{"formula": "N/Cu(110) penetration TS", "case": "N coverage 1.8 atoms/nm², between the most stable surface site and the most stable subsurface site up to 2.15 Å deep", "xc": "rev-vdW-DF2", "perpendicular height of nitrogen measured from the outermost atoms of the clean surface [angstrom]": -0.38, "closest nitrogen–copper contact distance [angstrom]": 1.86, "QTAIM charge of N [e]": -1.02}